With DFT-LDA, we obtain for a sheet of In2TeSe [No. 186] (2 layers) an orientationally averaged effective hole mass (harmonic average) of 2.028 m₀.
Calculations on a sheet of NiCl2 [No. 186] (1 layer) with r2SCAN+rVV10+SOC yield an orientationally averaged effective hole mass (harmonic average) of 0.825 m₀, a maximum local spin moment of 1.564 μB and a maximum magnitude of the site-projected orbital moment of 0.078 μB.
With optB88-vdW, we obtain for CsHgFCl2 [P21/m] (remark: doubtful) an orientationally averaged effective hole mass (harmonic average) of 3.931 m₀.
Calculations on Ga2AlB2P5 [No. 8] with r²SCAN yield an orientationally averaged effective hole mass (harmonic average) of 0.288 m₀.
Calculations on CaMgTaN3 [No. 11] with r²SCAN yield an orientationally averaged effective hole mass (harmonic average) of 0.821 m₀.
With vdW-DF-cx, we obtain for MgGa2Se3Te [C2] an orientationally averaged effective hole mass (harmonic average) of 0.446 m₀.
With rSCAN, we obtain for a sheet of PbSnTe2 [Amm2] (2 layers) an orientationally averaged effective hole mass (harmonic average) of 0.119 m₀.
Calculations on GeAsSe [No. 12] with EV93 yield an orientationally averaged effective hole mass (harmonic average) of 0.459 m₀.